Computed values

According to r2SCAN, Hf3Cu4SiGe (P-6) has a lattice constant a of 6.293 Å, a unit-cell parameter c of 3.969 Å, a ρ_calc of 10.86 g/cm3 and a nearest-neighbor distance averaged over all atoms of 2.483 Å.
According to PET-OMAD-S (machine-learned potential), tetragonal Sr2PtAuGa12 (I4/mmm, no. 139) has a formation energy of -0.44 eV atom⁻¹.